First-principles data

According to HSE06 hybrid DFT, a Sc-for-Al substitution in 2H-copper aluminum oxide (P63/mmc) (1-in-8 replacement) has a calculated widest gap in the density of states around E_F of 3.445 eV and a calculated E_gap (HOMO-LUMO) of 3.445 eV.
At the r2SCAN+SOC level, a Ti-for-Nb substitution in hexagonal HfNbCS (P-6m2) (1-in-8 replacement) shows a ΔE_sub of -0.96 eV.
According to HISS, a Co-for-Cu substitution in orthorhombic Nb4Cu3 (Cmmm) (1-in-12 replacement) has a DOS within ~0.4 eV of E_F of 0.675 states/eV per atom.
According to r2SCAN+SOC, the (110) surface plane of tetragonal Sc3AuIn2 (P4/mmm) (9.4-Å-thick slab) has a WF of 3.86 eV.
At the PET-OMat-S (machine-learned potential) level, monoclinic Ba3SrCa2Pd3Ag3 (C2) shows a bulk modulus B of 29 GPa.
According to HSE06 hybrid DFT, Er substituting for Mo in scheelite-type SrMoO4 (I41/a) (1 in 4) (remark: doubtful) has a calculated widest gap in the density of states around E_F of 2.338 eV.
At the DFT (PBEsol) level, a neutral vacant Ta site (next to 12 Pd) in tetragonal Ta3Pd7Au2 (I4/mmm) (24 atoms per supercell) shows a DOS within ~0.4 eV of E_F of 0.540 states/eV per atom.
At the DFT (PBEsol) level, a neutral vacant In site in monoclinic InCoTiSe3 (P21/m) (36 atoms per supercell) shows a DOS within ~0.4 eV of E_F of 0.539 states/eV per atom, a spin polarization near the Fermi level of -16.76 %, a cell spin magnetic moment of 6.795 Bohr magnetons and a maximum local spin moment of 1.004 Bohr magnetons.
According to PBE0, an As-for-S substitution (site 2 of 3) in monoclinic ordered SiS1.5Se0.5 (Cm) (1-in-24 replacement) has a calculated widest gap in the density of states around E_F of 2.449 eV, a calculated E_gap (HOMO-LUMO) of 2.449 eV, a cell spin magnetic moment of 1 Bohr magnetons and a maximum local spin moment of 0.374 Bohr magnetons.
According to DFT (PBEsol), the (10-10) surface of Zr3PtPd2Al3 (P-62m) (11.9 Å film) has a surface energy γ of 2.07 J m⁻².
At the r2SCAN meta-GGA level, triclinic KSO4 (P-1) shows a calculated widest gap in the density of states around E_F of 4.621 eV and a calculated E_gap (HOMO-LUMO) of 4.621 eV.
According to DFT (PBEsol), cubic Mg6Sb2N (Fm-3m) has a DOS within ~0.4 eV of E_F of 0.416 states/eV per atom.
At the HSE06 hybrid DFT level, a S-for-Se substitution (site 4 of 6) in monoclinic MgCd3Zn2Se6 (Cm) (1-in-18 replacement) (remark: doubtful: it includes the strain energy of another functional's geometry) shows a ΔE_sub of -0.12 eV.
According to DFT-LDA, neutral P on the In site in monoclinic InGa2P3 (P2) (24-atom cell, μ_i = μ_i(pure element)) (remark: doubtful: it includes the strain energy of another functional's geometry) has a formation enthalpy of 2.16 eV.
At the MS0 level, tetragonal ScAgCrWO8 (I-4m2) (remark: doubtful: it includes the strain energy of another functional's geometry) shows a ΔE_mix vs. I-4m2 ScAgCr2O8 and I-4m2 ScAgW2O8 of 41.08 meV/atom.
At the DFT-LDA level, a neutral vacant Cu site (site 1 of 4) in trigonal Au2Cu4Sn3Bi3 (P3m1) (36-atom cell, μ_i = μ_i(pure element)) (remark: doubtful: it includes the strain energy of another functional's geometry) shows a formation enthalpy of 0.35 eV.
According to HSE06 hybrid DFT, a neutral vacant Si site in trigonal Ni6BSi2 (P31m) (27 atoms per supercell) has a DOS within ~0.4 eV of E_F of 0.390 states/eV per atom.
According to r2SCAN meta-GGA, the (11-20) surface plane of hexagonal Ag2PdSn (P-6m2) (4.5-Å-thick slab) (remark: doubtful) has a DOS within ~0.2 eV of E_F of 0.514 states/eV per atom.
According to r2SCAN+D3(BJ), a P-for-Se substitution (site 3 of 4) in hexagonal ordered W0.25Mo0.75Se2 (P-6m2) (3.12% P doping) has a calculated widest gap in the density of states around E_F of 0.446 eV and a calculated E_gap (HOMO-LUMO) of 0.000 eV.
According to rVV10, a Pb-for-Ta substitution in 2H-tantalum disulfide (1-in-8 replacement) has a DOS within ~0.4 eV of E_F of 0.625 states/eV per atom.
According to HSE06 hybrid DFT, the (11-20) surface plane of hexagonal Ru5Pt (P-6m2) (4.1-Å-thick slab) has a DOS within ~0.2 eV of E_F of 0.735 states/eV per atom.
At the r2SCAN meta-GGA level, a neutral vacant B site in triclinic BaBiBO4 (barium bismuth oxyborate) (P-1) (28-atom cell, μ_i = μ_i(pure element)) shows a formation enthalpy of 9.52 eV.
At the HISS+SOC level, the (0001) surface plane of rhombohedral La2O3 (lanthanum oxide) (R-3c) (7.7-Å-thick slab) shows an electron affinity of 0.67 eV. Experimentally, La2O3 (P-3m1) has an electron affinity of 1.9 eV.
At the DFT (PBEsol) level, the (100) surface of MnNi5 (Cmmm) (3.5 Å film) shows a DOS within ~0.2 eV of E_F of 1.525 states/eV per atom, a spin polarization near the Fermi level of -68.96 % and a maximum local spin moment of 3.756 Bohr magnetons.
According to r2SCAN meta-GGA, orthorhombic BaSrSi (Pnma) has a formation enthalpy of -0.48 eV/atom.
According to r2SCAN meta-GGA, SrZnGa2 (Cmcm) has a lattice constant a of 4.718 Å, a lattice parameter b of 10.68 Å, a lattice constant c of 6.737 Å, a volumetric mass density of 5.722 g/cc, a mean distance to the closest neighbouring atom of 2.773 Å and a closest atom–atom distance of 2.582 Å.
At the r2SCAN meta-GGA level, orthorhombic ordered CsMg0.5Cd0.5Sb0.75As0.25 (Fmm2) shows a bulk modulus B of 19 GPa.
According to PBEsol+DMFT, a neutral Bi-on-Ni antisite in AuNiBi2 (P-3m1) (36-atom cell) has a maximum PM-phase persistent d-shell moment of 0.054 Bohr magnetons and a max. instantaneous d moment of 0.951 Bohr magnetons.
At the M05 level, an As-for-Se substitution in orthorhombic BaYAgS2Se (Cmcm) (1-in-6 replacement) shows a calculated widest gap in the density of states around E_F of 1.607 eV.
At the MACE-MPA-0 (machine-learned potential) level, PdNi2P (Cmcm) shows a formation enthalpy of -0.49 eV/atom.
According to PET-OMat-S+D3(BJ) (machine-learned potential), the (100) surface plane of orthorhombic Hg3STe2 (Cmc21) (6.7-Å-thick slab) has a surface energy γ of 0.26 J m⁻².
At the HSE06 hybrid DFT level, tetragonal Sc2PdSi2 (P4/mbm) shows a calculated band gap of 0.00 eV.